Computed values

crystal  symmetry  method  average DOS within approximately ±0.2 eV of the Fermi level [states/eV per atom]  spin polarization near the Fermi level [%]  maximum local spin moment [μ_B]
manganese cobalt boride MnCoB₂  #31  r2SCAN+rVV10  0.373  -52.30  2.316